With r²SCAN, we obtain for Hf4AlSn (space group I422) a nearest-neighbour bond length d(Al–Sn) of 2.70 Å and a nearest-neighbour Hf–Hf distance of 2.92 Å.
With r²SCAN, we obtain for monoclinic TiPd4Pt (space group #12) a nearest-neighbour bond length d(Ti–Pd) of 2.74 Å and a nearest-neighbour bond length d(Pd–Pt) of 2.75 Å.
Calculations on Cu3Nb(PO4)4 (space group Pm) with r²SCAN yield a nearest-neighbour bond length d(P–O) of 1.47 Å, a nearest-neighbour bond length d(Cu–O) of 1.86 Å and a nearest-neighbour bond length d(Nb–O) of 1.89 Å.
With r²SCAN, we obtain for hexagonal Pd2BiTe (space group #187) a nearest-neighbour Pd–Pd distance of 2.83 Å, a nearest-neighbour bond length d(Pd–Te) of 2.83 Å and a nearest-neighbour bond length d(Pd–Bi) of 2.84 Å.
With r²SCAN, we obtain for Tl2MgSiS4 (space group I-42m) a nearest-neighbour bond length d(Si–S) of 2.15 Å, a nearest-neighbour bond length d(Mg–S) of 2.48 Å and a nearest-neighbour Tl–Tl distance of 3.15 Å.
With r²SCAN, we obtain for tetragonal LaNi2SnAs (space group #129) a nearest-neighbour bond length d(Ni–As) of 2.40 Å, a nearest-neighbour bond length d(Ni–Sn) of 2.55 Å and a nearest-neighbour bond length d(La–As) of 3.20 Å.
With r²SCAN, we obtain for monoclinic Ag2Cr2SbS6 (space group #12) a nearest-neighbour bond length d(Ag–S) of 2.35 Å, a nearest-neighbour bond length d(Cr–S) of 2.38 Å and a nearest-neighbour bond length d(Sb–S) of 2.60 Å.
With r²SCAN, we obtain for cubic FeCoNiZn (space group #216) a nearest-neighbour bond length d(Co–Zn) of 2.46 Å, a nearest-neighbour bond length d(Fe–Co) of 2.46 Å and a nearest-neighbour bond length d(Fe–Ni) of 2.46 Å.
Calculations on monoclinic Tl3Cu2PaS6 (space group #12) with r2SCAN+rVV10 yield a nearest-neighbour bond length d(Cu–S) of 2.29 Å, a nearest-neighbour bond length d(Pa–S) of 2.59 Å and a nearest-neighbour bond length d(Tl–S) of 2.76 Å.
With r²SCAN, we obtain for tetragonal LaMg2Si2 (space group #123) a nearest-neighbour Si–Si distance of 2.31 Å, a nearest-neighbour bond length d(Mg–Si) of 2.78 Å and a nearest-neighbour bond length d(La–Si) of 3.27 Å.
With r²SCAN, we obtain for orthorhombic Mg6Rh5Ir (space group #71) a nearest-neighbour bond length d(Mg–Rh) of 2.67 Å and a nearest-neighbour bond length d(Mg–Ir) of 2.68 Å.
With r²SCAN, we obtain for orthorhombic NaIrO3 (space group #63) a nearest-neighbour bond length d(Ir–O) of 1.93 Å and a nearest-neighbour bond length d(Na–O) of 2.36 Å.
With r2SCAN+U+rVV10, we obtain for monoclinic CsIn2VCl6 (space group #14) a nearest-neighbour bond length d(V–Cl) of 2.37 Å, a nearest-neighbour bond length d(In–Cl) of 2.93 Å and a nearest-neighbour bond length d(Cs–Cl) of 3.48 Å.
Calculations on rhombohedral NaAg2InBr6 (space group #146) with r2SCAN+rVV10 yield a nearest-neighbour bond length d(In–Br) of 2.69 Å, a nearest-neighbour bond length d(Ag–Br) of 2.77 Å and a nearest-neighbour bond length d(Na–Br) of 2.87 Å.
Calculations on monoclinic Y6PdTe5 (space group #12) with r2SCAN+rVV10 yield a nearest-neighbour bond length d(Y–Pd) of 2.78 Å and a nearest-neighbour bond length d(Y–Te) of 3.08 Å.
Calculations on tetragonal NiIr3Ga4 (space group #139) with r²SCAN yield a nearest-neighbour bond length d(Ir–Ga) of 2.56 Å and a nearest-neighbour bond length d(Ni–Ga) of 2.60 Å.
With r²SCAN, we obtain for monoclinic Li3AgNp2S6 (space group #12) a nearest-neighbour bond length d(Li–S) of 2.51 Å, a nearest-neighbour bond length d(Np–S) of 2.55 Å and a nearest-neighbour bond length d(Ag–S) of 2.75 Å.
Calculations on orthorhombic CsCdPdF5 (space group #74) with r²SCAN yield a nearest-neighbour bond length d(Pd–F) of 1.97 Å, a nearest-neighbour bond length d(Cd–F) of 2.21 Å and a nearest-neighbour bond length d(Cs–F) of 3.05 Å.
With r²SCAN, we obtain for hexagonal CrNiGe (space group #189) a nearest-neighbour bond length d(Ni–Ge) of 2.35 Å and a nearest-neighbour bond length d(Cr–Ge) of 2.58 Å.
With r2SCAN+U+rVV10, we obtain for InCrF6 (space group C2/m) a nearest-neighbour bond length d(Cr–F) of 1.90 Å and a nearest-neighbour bond length d(In–F) of 2.06 Å.
Calculations on orthorhombic K5AsS4Br2 (space group #38) with r2SCAN+rVV10 yield a nearest-neighbour bond length d(As–S) of 2.17 Å, a nearest-neighbour bond length d(K–S) of 3.07 Å and a nearest-neighbour bond length d(K–Br) of 3.20 Å.
Calculations on rhombohedral RhI3 (rhodium triiodide) (space group #148) with r2SCAN+rVV10 yield a nearest-neighbour bond length d(Rh–I) of 2.67 Å.
With r2SCAN+U, we obtain for triclinic Rb2Pu3OsO12 (space group #2) a nearest-neighbour bond length d(Os–O) of 1.80 Å, a nearest-neighbour bond length d(Pu–O) of 1.86 Å and a nearest-neighbour bond length d(Rb–O) of 2.80 Å.
Calculations on monoclinic CuAsO4 (space group #12) with r2SCAN+rVV10 yield a nearest-neighbour bond length d(As–O) of 1.82 Å and a nearest-neighbour bond length d(Cu–O) of 1.82 Å.
With r²SCAN, we obtain for cubic Ba2BiMgO6 (space group #225) a nearest-neighbour bond length d(Mg–O) of 2.08 Å, a nearest-neighbour bond length d(Bi–O) of 2.09 Å and a nearest-neighbour bond length d(Ba–O) of 2.95 Å.
Calculations on monoclinic CoIrSb6 (space group #12) with r²SCAN yield a nearest-neighbour bond length d(Co–Sb) of 2.53 Å and a nearest-neighbour bond length d(Ir–Sb) of 2.61 Å.
With r²SCAN, we obtain for cubic La6In2N (space group #225) a nearest-neighbour bond length d(La–N) of 2.51 Å and a nearest-neighbour bond length d(La–In) of 3.64 Å.
With r²SCAN, we obtain for Rh2CoAl (space group P4/mmm) a nearest-neighbour bond length d(Rh–Al) of 2.55 Å and a nearest-neighbour bond length d(Rh–Co) of 2.59 Å.
Calculations on tetragonal V12MoRu3 (space group #123) with r²SCAN yield a nearest-neighbour V–V distance of 2.57 Å, a nearest-neighbour bond length d(V–Ru) of 2.58 Å and a nearest-neighbour bond length d(V–Mo) of 2.60 Å.
Calculations on tetragonal Ca2Rh5SnB2 (space group #127) with r²SCAN yield a nearest-neighbour bond length d(Rh–B) of 2.19 Å, a nearest-neighbour bond length d(Rh–Sn) of 2.77 Å and a nearest-neighbour bond length d(Ca–B) of 2.80 Å.
Calculations on trigonal V4W3Ru2 (space group #164) with r²SCAN yield a nearest-neighbour bond length d(V–Ru) of 2.58 Å and a nearest-neighbour bond length d(V–W) of 2.62 Å.
With r²SCAN, we obtain for triclinic KLi2SnF8 (space group #2) a nearest-neighbour bond length d(Li–F) of 1.93 Å, a nearest-neighbour bond length d(Sn–F) of 1.96 Å and a nearest-neighbour bond length d(K–F) of 2.64 Å.